Simulation summary

Q: What does ωB97M-V/SMD//B3LYP-D4 give for the intermediate in the aqueous cleavage of the Si-F bond of Si(OH)3-F by acid hydrolysis with H3O⁺ (4 further explicit waters, etchant at 1 mol/L, associative path; at this point: adduct)?
A: The Wiberg bond index of the Si–F bond to the leaving group is 0.52, the intrinsic atomic orbital partial charge on the central silicon atom is 1.94 e and the charge of the departing F atom in the intrinsic atomic orbital basis is -0.64 e.